In₂Ni (I4/mcm), (1 0 1)-oriented surface, film thickness 4.2 Å by PBEsol (remark: doubtful) -> density of states within about 0.2 eV of the Fermi energy 0.847 states/eV per atom
orthorhombic NiTiSi, (0 0 1)-oriented surface, film thickness 14.1 Å by LDA -> E_vac − EF 3.77 eV
famatinite-type Cu₃AsSe₄, point defect Si_As, 1/4 substitution by PBE -> substitution energy E_sub -1.14 eV
BiSb₃Te₆ (P1), point defect Te_Sb⁰ (site 1 of 3), 30-atom cell, μi = μi(pure element) by r2SCAN+D3(BJ) (remark: doubtful) -> E_form 0.97 eV
CuPt-ordered Ga2AsSb (R3m), Ge substituting for As, 1 in 7 by PBE+D3(BJ) (remark: doubtful: it includes the strain energy of another functional's geometry) -> substitution energy E_sub 0.73 eV
BiTeCl (P6₃mc), point defect Bi_Te⁰, -1% biaxial strain in the (0001) plane of the ordered structure, 24-atom supercell by PBE+D3(BJ) (remark: doubtful) -> M_tot per cell 0.445 μB, largest local spin magnetic moment μ_spin 0.110 μB
B2 FeCo (Pm-3m), (110) surface, 9.9 Å film by PBEsol -> magnetic moment per atom 2.22 μ_B/atom
ScAlN2 (Pna21), neutral N vacancy (site 1 of 2), 32-atom cell, from the pure elements by r2SCAN -> E_form 4.89 eV